Simulation summary

r2SCAN gives La<sub>8</sub>RhPt<sub>2</sub> (space group C2/m) a volume of 32.7 Å³/atom.
r2SCAN gives NdPdCd2 (space group Cmcm) a resistivity times mean free path along worst axis of 42.3 ×10⁻¹⁶ Ω m².
r²SCAN+U gives Zn<sub>2</sub>Co<sub>3</sub>O<sub>8</sub> (space group P-1) a mean Bader charge (Zn) of 1.42 e, a mean Bader charge (Co) of 1.68 e and a mean Bader charge (O) of -0.98 e.
r2SCAN gives La<sub>3</sub>BeInS<sub>7</sub> (space group P6<sub>3</sub>) a shear modulus of 30.3 GPa, a Young's modulus of 76.7 GPa, a Poisson ratio of 0.26, a density of 4.54 g/cm³, a hydrostatic bulk modulus of 54.0 GPa and a universal anisotropy index of 0.13.